When the etch step (*Si)SiH(OH)2 + HF(g) → *SiH + SiHF(OH)2(g) (HF breaking the last Si-Si back bond) on (111) surface of silicon with every outermost atom terminated by a single hydrogen atom (simulation cell of 1.15 nm²) is calculated with HSE06-D3(BJ)//r2SCAN+rVV10 (remark: its k-points omit Γ, so the gap may be too wide), the computed band gap of the thin slab before the reaction step, including surface states is 1.85 eV, the vacuum-aligned HOMO level of the starting slab is -5.15 eV, the E_LUMO (slab, before reaction, vs. vacuum) is -3.29 eV, the computed E_gap (thin slab, incl. surface states, TS) is 1.86 eV, the computed E_g (thin slab with surface states, after the step, any gaseous product desorbed) is 1.85 eV and the position of the slab's highest occupied electronic level after the step and loss of any gaseous product (vacuum level set to zero) is -5.29 eV. When the etch step (*O)SiF3 + FNO(g) → *ONO + SiF4(g) (FNO breaking the last Si-O back bond; once the site has reacted with 2 HF) on α-cristobalite SiO2(101) with 4.9 F per nm² (1.63 nm² cell) is calculated with HSE06-D3(BJ)//r2SCAN+rVV10, the computed band gap of the thin slab before the reaction step, including surface states is 8.10 eV, the vacuum-aligned HOMO level of the starting slab is -10.12 eV, the E_LUMO (slab, before reaction, vs. vacuum) is -2.02 eV, the computed E_g (thin slab with surface states, after the step, any gaseous product desorbed) is 4.91 eV, the position of the slab's highest occupied electronic level after the step and loss of any gaseous product (vacuum level set to zero) is -9.50 eV and the E_LUMO − E_vac of the slab (after the step, any gaseous product desorbed) is -4.59 eV. We ran HSE06-D3(BJ)//r2SCAN+rVV10 on the etch step Br2(g) → Br (on 1 Ge) + Br (on 1 Si) (Br2 breaking its Br-Br bond) on bare Si0.5Ge0.5(100), with buckled dimers (p(2×2)) (simulation cell of 1.22 nm²) (remark: its k-points omit Γ, so the gap may be too wide; one random arrangement of the alloy) and found that its computed band gap of the thin slab before the reaction step, including surface states is 0.92 eV, its vacuum-aligned HOMO level of the starting slab is -5.43 eV, its E_LUMO (slab, before reaction, vs. vacuum) is -4.51 eV and its computed band gap of the thin slab with adsorbed products, including surface states is 1.06 eV. We ran HSE06-D3(BJ)//r2SCAN+rVV10 on the etch step (*N)3SiF + HCl(g) → (*N)2SiClF + *NH (HCl breaking the Si-N back bond) on NH2/NH-terminated a-Si3N4 (4.3 NH2 nm⁻², 4.3 NH nm⁻²) (at the Si atom initially bonded to one F (1.61 Å) and three N (1.74, 1.74, 1.75 Å), 1.74 Å bond cleaved, 1.16 nm² surface cell) (remark: one patch of a glass that a learned potential made; one site of one small amorphous model; the surface is metastable, as it has a lower form) and found that its computed band gap of the thin slab before the reaction step, including surface states is 4.51 eV, its vacuum-aligned HOMO level of the starting slab is -5.37 eV and its E_LUMO (slab, before reaction, vs. vacuum) is -0.86 eV. We ran HSE06-D3(BJ)//r2SCAN+rVV10 on the etch step (*Ge)2(*GeH)GeF + HF(g) + H2O(g) → (*Ge)2GeF2 + *GeH2 + H2O(g) (HF breaking the Ge-Ge dimer bond, with H2O as the proton's relay) on (2×1)-reconstructed Ge(100) surface with each dimer atom capped by a single H (simulation cell of 1.28 nm²) (remark: its k-points omit Γ, so the gap may be too wide) and found that its computed band gap of the thin slab before the reaction step, including surface states is 1.75 eV, its vacuum-aligned HOMO level of the starting slab is -5.41 eV, its E_LUMO (slab, before reaction, vs. vacuum) is -3.66 eV, its computed E_gap (thin slab, incl. surface states, TS) is 1.76 eV, its computed E_g (thin slab with surface states, after the step, any gaseous product desorbed) is 1.83 eV and its position of the slab's highest occupied electronic level after the step and loss of any gaseous product (vacuum level set to zero) is -5.45 eV. We ran HSE06-D3(BJ)//r2SCAN+rVV10 on the etch step CH3F(g) → CH3 (on 1 O) + F (on 2 In) (CH3F breaking its C-F bond) on bare C-type (bixbyite) In2O3(111) (simulation cell of 1.78 nm²) and found that its computed band gap of the thin slab before the reaction step, including surface states is 2.35 eV, its vacuum-aligned HOMO level of the starting slab is -7.22 eV, its E_LUMO (slab, before reaction, vs. vacuum) is -4.87 eV, its computed E_gap (thin slab, incl. surface states, TS) is 2.37 eV and its computed band gap of the thin slab with adsorbed products, including surface states is 2.37 eV.